Task: estimate the RPBE//rev-vdW-DF2 result for NiI adsorbed on Si-terminated NiSi2(111) (remark: the same calculation in rev-vdW-DF2 missed its lab check).
Answer: formation energy (against Ni(s), HI(g) and H2(g)) -1.47 eV

Q: What does r²SCAN give for an O atom (bonded to 1 In and 2 Ga at 1.86 to 2.05 Å) in amorphous oxide of In and Ga in the atomic ratio 2:1 (defect-free, melt-quenched sample 2) (remark: such values missed their lab check; a learned potential made the glass)?
A: The quadrupole coupling C_Q of ¹⁷O is 5.57 MHz and the field-gradient asymmetry η is 0.36.